Computed values

formula; space group; case; theory; remark; γ_surf [J/m²]
tetragonal Al2AgZr2; P4/mbm; (100) slab, film 9.9 angstroms in thickness; HISS; doubtful: it includes the strain energy of another functional's geometry; 2.00
orthorhombic AlPd2; Pnma; (001) slab, film 11.7 angstroms in thickness; r2SCAN meta-GGA; -; 1.79
hexagonal GaCu2Y3Mg3; P-62m; (10-10) slab, film 12.9 angstroms in thickness; r2SCAN+D3(BJ)-ATM; -; 1.42
monoclinic InPt2Y; P2_1/m; (010) slab, film 8.7 angstroms in thickness; r2SCAN meta-GGA; -; 1.39
orthorhombic GaV2Ti2S8; Imm2; (110) slab, film 9.7 angstroms in thickness; DFT (PBEsol); -; 0.38
RbCrF6; R-3; (11-20) surface, 3.8 Å film; DFT (PBEsol); -; 0.09
orthorhombic Pd3Ge; Pnma; (010) slab, film 7.8 angstroms in thickness; PET-OMat-S (machine-learned potential); -; 1.36
hexagonal Al2InC; P6_3/mmc; (10-10) slab, film 10.8 angstroms in thickness; HISS; doubtful: it includes the strain energy of another functional's geometry; 1.46
rhombohedral AuMn2C; R-3m; (11-20) slab, film 4.3 angstroms in thickness; WC; doubtful: it includes the strain energy of another functional's geometry; 2.37
rhombohedral NiPd3Co3; R3m; (11-20) slab, film 3.9 angstroms in thickness; PET-OMat-S (machine-learned potential); -; 1.81
trigonal Zn2Ni2Ge; P-3m1; (10-10) slab, film 13.6 angstroms in thickness; rev-vdW-DF2; doubtful: it includes the strain energy of another functional's geometry; 1.68
tetragonal Pb2AlTi5; I4/mcm; (101) slab, film 4.6 angstroms in thickness; SevenNet-l3i5 (machine-learned potential); -; 0.87
RhPtGe; F-43m; (110) surface, 4.1 Å film; MS-PBEl; doubtful: it includes the strain energy of another functional's geometry; 1.81
cubic In2Zr6N; Fm-3m; (111) slab, film 20.6 angstroms in thickness; DFT-LDA; doubtful: it includes the strain energy of another functional's geometry; 1.83
monoclinic RuTiZr2N4; P2_1/m; (010) slab, film 4.8 angstroms in thickness; DFT (PBEsol); -; 2.56
trigonal Cu2Rh; P-3m1; (0001) slab, film 12.5 angstroms in thickness; BLYP; doubtful: it includes the strain energy of another functional's geometry; 1.02
Hf3NbC2Si2; P3m1; (11-20) surface, 6.4 Å film; HSE06 hybrid DFT; doubtful: it includes the strain energy of another functional's geometry; 2.35
Mg4In3Ga; P4/mmm; (110) surface, 9.1 Å film; PET-OMAD-S (machine-learned potential); -; 0.61
monoclinic TiZrC; C2/m; (110) slab, film 12.2 angstroms in thickness; r2SCAN meta-GGA; -; 2.64
D022-Ni3Ti; -; (100) slab, film 7.1 angstroms in thickness; r2SCAN meta-GGA; -; 2.68
Sc3Ru2IrAl3; P-62m; (10-10) surface, 17.6 Å film; r2SCAN+SOC; -; 1.71
tetragonal AlInCu2Te4; I-42m; (100) slab, film 12.2 angstroms in thickness; DFT (PBEsol); -; 0.55
Ba2MgP2; Cmc21; (100) surface, 4.4 Å film; r2SCAN meta-GGA; -; 0.61
tetragonal Co5Fe4; I4/mmm; (100) slab, film 8.4 angstroms in thickness; EAM (force field); -; 1.98